With r2SCAN meta-GGA, we obtain for ScNbO₄ (scandium orthoniobate) [C2/m] (+1.6% biaxial strain in the (001) plane) an E_strained − E_unstrained of 7.628 meV atom⁻¹ and an average in-plane stress (tensile positive) of 5.381 GPa.
With DFT (PBEsol), we obtain for Li₂CuSn [F4̄3m] a bulk elastic modulus of 59 GPa.
With HSE06 hybrid DFT, we obtain for ordered AlAs₀.₂Sb₀.₈ [R3m] (+2.25% shear strain between [0001] and [11-20]) a softest optical mode frequency at q = 0 (negative if unstable) of 40.44 cm^-1.
With DFT-LDA, we obtain for zinc-blende gallium(III) arsenide [F4̄3m] (+1.2% uniaxial strain along [111]) a softest optical mode frequency at q = 0 (negative if unstable) of 267.5 cm^-1.
Calculations on Zn2PN3 [Cmc21] (+1% biaxial strain in the (010) plane) with SevenNet-0+D3(BJ) (machine-learned potential) yield an average volume per atom of 11 Å³/atom.
With DFT (PBEsol), we obtain for TiPt₂Ag [I4/mmm] a ΔE_f of -0.6 eV/atom.
Calculations on Te (tellurium) [P3₁21] (at 0.5 GPa) with r2SCAN meta-GGA yield a lattice parameter a of 4.519 Å, a c lattice constant of 5.932 Å, a density of 6.060 g/cm^3, an average nearest-neighbor distance of 2.844 Å, a shortest center-to-vertex distance in the Te coordination polyhedron of 2.844 Å and a distance from tellurium to the furthest atom in its first coordination sphere of 2.844 Å. Experiment gives Te (A8, P3121) at ambient pressure a = 4.45, c = 5.88 Å and a density of 6.2 g/cm³ (293 K).
With mBEEF, we obtain for CuIn2 [P4/nmm] (remark: doubtful) a density of states N(E) averaged over approximately E_F ± 0.2 eV of 0.358 states/eV per atom.
Calculations on V₃MoRu₂ [P4/mmm] with DFT (PBEsol) yield a bulk elastic modulus of 265 GPa.
Calculations on HgPbS₂ [P4̄m2] (at 1 GPa) with HSE06 hybrid DFT yield a softest optical mode frequency at q = 0 (negative if unstable) of 19.81 cm^-1.
Calculations on CsPtH₂ [Cmcm] with OFR2 yield a ΔE_f of -0.3 eV/atom.
With DFT (PBEsol), we obtain for SrThBr6 [R-3] (+1% biaxial strain in the (0001) plane) (remark: without LO-TO splitting) a maximum zone-center phonon frequency (no LO-TO splitting) of 186 cm^-1.